Calculated properties

| crystal | space group | case | functional | result |
|---|---|---|---|---|
| Ge1 Te1 | P3m1, no. 156 | - | r2SCAN+rVV10 | threshold photon energy ħω_ib for interband absorption 1.42 eV; opaque-surface solar absorptance α_sol 63 %; fraction of daylight transmitted by a 10-nm-thick film 42 %; hyperbolic spectral bandwidth Δ(ħω) 0.00 eV; mean interband ε″ (800–2500 nm) 0.37 |
| At1 S1 Sr1 | C2/m, no. 12 | - | r2SCAN+rVV10 | electric field gradient (EFG) V_zz at strontium nuclei 2.60 ×10²¹ V/m²; Sr-site field-gradient asymmetry parameter 0.33; size of the Sr NMR quadrupolar coupling C_Q 19.2 MHz; highest nuclear quadrupole resonance frequency of strontium 3.17 MHz; electric field gradient (EFG) V_zz at sulfur nuclei 26.6 ×10²¹ V/m²; S-site field-gradient asymmetry parameter 0.06 |
| LaNi2P2 | I4/mmm | - | r2SCAN | normalized first moment of the occupied P 3p projected density of states about E_F -4.28 eV |
| Ag1 Rh2 Sn4 | R-3m, no. 166 | 119Sn Mössbauer effect | r2SCAN | mean isomer shift δ with respect to CaSnO3 or SnO2 1.89 mm/s |
| Ba3 In2 Ir1 | C2/c, no. 15 | - | r2SCAN | Ir–In nearest-neighbor distance 2.67 Å; Ba–Ir nearest-neighbor distance 3.00 Å |
| Al1 Au3 | Pmmn, no. 59 | - | r2SCAN | N(E_F) including spin-orbit coupling 0.28 per eV per atom |
| Co3 Fe1 Zn2 | Cmmm, no. 65 | - | r2SCAN | Drude plasma energy ħΩ_p 2.79 eV; r.m.s. Fermi speed 2.30 ×10⁵ m/s; ρλ 17.5 ×10⁻¹⁶ Ω m²; minimum plasma frequency 1.87 eV; highest plasma frequency ω_p in any direction 3.55 eV; ρ_0λ along the best axis 11.8 ×10⁻¹⁶ Ω m² |
| MoNi2Rh | Pmm2 | - | r2SCAN | N_4d(E_F) of Mo in states/(eV·Mo atom) 0.77; N_3d(E_F) of Ni in states/(eV·Ni atom) 0.59; N_4d(E_F) of Rh in states/(eV·Rh atom) 0.51 |
| Ho2 Pb3 S12 Sn3 | Pmc21, no. 26 | - | r2SCAN | occupation n_5p per Sn atom 2.0; occupation n_3p per S atom 4.7; VBM-referenced center of mass of the occupied S 3p partial DOS -2.16 eV |
| Pd3PtBi2 | Immm | - | r2SCAN | occupation n_6p per Bi atom 3.0; normalized first moment of the occupied Bi 6p projected density of states about E_F -3.81 eV |
| B4 Cd3 O12 Pb3 | P63/m, no. 176 | - | HSE06 | calculated bandgap 3.83 eV |
| Cu1 La2 Ru2 | Immm, no. 71 | - | r2SCAN | mean interband ε″ (800–2500 nm) 31 |
| 1T-PtS2 | P-3m1, no. 164 | - | r2SCAN+rVV10 shifted to the HSE06 gap | index of refraction at 589 nm for light polarized perpendicular to the c-axis 5.83; refractive index for 589 nm light polarised parallel to the c-axis 4.65 |
| C2 P1 S3 Y6 | C2/m, no. 12 | - | r2SCAN | Im ε_inter at ħω = 0.5 eV 3.6; Im ε_inter at ħω = 0.75 eV 0.91; Im ε_inter at ħω = 1 eV 0.32; Im ε_inter at ħω = 1.25 eV 0.14; Im ε_inter at ħω = 1.5 eV 0.49; Im ε_inter at ħω = 2 eV 5.3 |
| Ga16 S31 Sr8 | P1, no. 1 | - | r2SCAN | V/N 23.9 Å^3/atom |
| C10H16N2O4 | P21, no. 4 | - | r2SCAN+rVV10 | electron effective mass along [100] 4.8 m₀; electron effective mass along b 5.9 m₀ |
| Au4 Ca2 In1 Zn3 | P-4m2, no. 115 | - | r2SCAN | ρλ along the worst axis 29.0 ×10⁻¹⁶ Ω m² |
| Ca2MgAu3Al4 | P-4m2 | - | r2SCAN | E_f -0.57 eV per atom |
| MnAu2(CN)8·8H2O | P-1, no. 2 | - | r2SCAN+rVV10 shifted to the HSE06 gap | photon energy at which the direct absorption coefficient reaches 1 μm⁻¹ 3.70 eV; calculated offset of the absorption onset above the band gap 0.12 eV; photon energy at which the direct absorption coefficient reaches 10 μm⁻¹ 3.95 eV; direct absorption coefficient at 589 nm 0.00 per μm; ideal PCE at 0.5 μm absorber thickness (direct transitions only) 0.7 % |
| Cu1 Gd1 Sn1 | P63mc, no. 186 | - | r2SCAN | logarithmic volume derivative of the magnetic moment 0.00; bulk modulus 80.1 GPa |
| Bi1 Ga2 Sc8 | C2/m, no. 12 | - | r2SCAN | average Bader volume per Sc atom 17.0 Å3; average Bader volume per Ga atom 33.1 Å3; average Bader volume per Bi atom 41.7 Å3 |
| B2 Mo1 Ni1 | P21/m, no. 11 | - | r2SCAN | occupation n_4d per Mo atom 5.1; normalized first moment of the occupied Mo 4d projected density of states about E_F -3.37 eV; occupation n_3d per Ni atom 8.7; normalized first moment of the occupied Ni 3d projected density of states about E_F -2.95 eV; occupation n_2p per B atom 2.6; normalized first moment of the occupied B 2p projected density of states about E_F -5.43 eV |
| Al2 Cr1 Li2 O8 Sb1 | Cm, no. 8 | - | r2SCAN+U | electron effective mass at 12° from c* 0.83 m₀; electron effective mass perpendicular to that direction 0.67 m₀ |
| Bi1 Nb6 Sn1 | Pm-3, no. 200 | - | r2SCAN | closest Nb–Nb contact distance 2.63 Å; Nb–Sn nearest-neighbor distance 2.97 Å; Nb–Bi nearest-neighbor distance 2.99 Å |